Computed values

DFT-r2SCAN predicts that V4CP2N (P-3m1) has a quadrupole coupling size (N) of 0.120 MHz and a highest NQR line (N) of 0.090 MHz.
DFT-r2SCAN predicts that Ca2IrGe2 (P4/mbm) has a mean Bader charge (Ca) of 1.34 e, a mean Bader charge (Ir) of -1.21 e and a mean Bader charge (Ge) of -0.74 e.
DFT-r2SCAN gives Sc3Al2Ge4 (C2/m) a resistivity times mean free path along worst axis of 41.9 ×10⁻¹⁶ Ω m².
DFT-r2SCAN predicts that VRh6Ga (P4/mmm) has a formation energy of -0.39 eV/atom.
r²SCAN+U gives FeGeSbO6 (P42nm) a field gradient Vzz (Sb) of -5.04 ×10²¹ V/m², a field gradient's asymmetry (Sb) of 0.07, a quadrupole coupling size (Sb) of 66.2 MHz and a highest NQR line (Sb) of 19.8 MHz.
DFT-r2SCAN predicts that Ni3GaSn5 (C2/m) has a mean Bader charge (Ni) of -0.62 e, a mean Bader charge (Ga) of 0.27 e and a mean Bader charge (Sn) of 0.32 e.
DFT-r2SCAN gives Ca2MgPtAl3Ge2 (Amm2) a states at the Fermi level per eV per atom of its element (Ca 3d) of 0.25, a states at the Fermi level per eV per atom of its element (Pt 5d) of 0.079, a states at the Fermi level per eV per atom of its element (Al 3p) of 0.28, a states at the Fermi level per eV per atom of its element (Ge 4s) of 0.010 and a states at the Fermi level per eV per atom of its element (Ge 4p) of 0.40.
DFT-r2SCAN gives Y2Pt4Zn3 (Cmce) a width of hyperbolic range of 0.00 eV and a mean interband ε2 from 800 to 2500 nm of 49.
r²SCAN+rVV10 gives Sr2La4P3O2 (I4/mmm) an absorption of a small sphere in water (400 to 700 nm) of 9.1 μm²/μm³ and an absorption of a small sphere in water (700 to 1350 nm) of 13 μm²/μm³.
DFT-r2SCAN gives Sr2Ag2AsP (P-6m2) a quadrupole coupling size (As) of 55.3 MHz, a highest NQR line (As) of 27.7 MHz, a field gradient Vzz (P) of -4.23 ×10²¹ V/m² and a field gradient's asymmetry (P) of 0.00.
r²SCAN+U predicts that SrCoPoO5 (C2/c) has a computed band gap of 0.28 eV.
r²SCAN+rVV10 gives Ga6GeTe10 (C2) an electrons per atom (filled shells, Ga 4s) of 1.2, a band centre from the valence band top (filled shells, Ga 4s) of -6.97 eV, an electrons per atom (filled shells, Ga 4p) of 1.9, an electrons per atom (filled shells, Ge 4s) of 1.9, a band centre from the valence band top (filled shells, Ge 4s) of -6.82 eV and an electrons per atom (filled shells, Ge 4p) of 2.0.